First-principles data

[PBEsol on HSE06 geometries] alpha-Al2O3 (R-3c), F on O's site next to a vacancy of O, charge 0, spin 1/2, about C1 symmetry, nucleus: Al with 5 O at 1.88 to 2.01 Å, 2.71 Å from the atom with the most spin (remark: the isotropic part lacks core polarization): a_iso(²⁷Al) = 459 MHz, ²⁷Al anisotropic hyperfine constant b (A∥ = a + 2b) = 16.3 MHz